Simulation summary

When MgBi2TiO6 in R-3 (+1% biaxial strain in the (0001) plane) is calculated with SevenNet-0 (machine-learned potential), the E(ε) − E(0) is 1.868 meV atom⁻¹ and the average in-plane stress (σ_xx + σ_yy)/2 (tensile > 0) is 2.289 GPa.
We ran DFT-r2SCAN on Sc3AlN4 in I4/mmm (+0.5% biaxial strain in the (001) plane) and found that its E(ε) − E(0) is 0.599 meV atom⁻¹ and its average in-plane stress (σ_xx + σ_yy)/2 (tensile > 0) is 2.093 GPa.
When Sn6Ge3Si in R3m (+1.6% biaxial strain in the (0001) plane) is calculated with MACE-MPA-0 (machine-learned potential), the E(ε) − E(0) is 3.520 meV atom⁻¹ and the average in-plane stress (σ_xx + σ_yy)/2 (tensile > 0) is 1.141 GPa.
When Sc3InAlN5 in Imm2 (+1.5% biaxial strain in the (001) plane, other dimensions held) is calculated with PET-OMat-S (machine-learned potential), the E(ε) − E(0) is 7.409 meV atom⁻¹ and the average in-plane stress (σ_xx + σ_yy)/2 (tensile > 0) is 6.752 GPa.
When Te in Pm-3m ([110], [001] shear strain component = +4.5%) is calculated with DFT-PBE (remark: doubtful), the E(ε) − E(0) is 1.368 meV atom⁻¹.
When Cd₃ZnTe₂Se₂ in Cmm2 (biaxially strained by +1% in the (010) plane) is calculated with Stillinger-Weber (force field), the E(ε) − E(0) is 1.707 meV atom⁻¹ and the average in-plane stress (σ_xx + σ_yy)/2 (tensile > 0) is 0.931 GPa.
When CaBe2Ge2-type SrPt₂As₂ (biaxially strained by -1.5% in the (001) plane) is calculated with MACE-MPA-0 (machine-learned potential), the E(ε) − E(0) is 2.671 meV atom⁻¹ and the average in-plane stress (σ_xx + σ_yy)/2 (tensile > 0) is -1.403 GPa.
We ran DFT-PBEsol on HfTiO₄ in Pmmm (biaxially strained by -1% in the (001) plane) and found that its E(ε) − E(0) is 4.564 meV atom⁻¹ and its average in-plane stress (σ_xx + σ_yy)/2 (tensile > 0) is -6.208 GPa.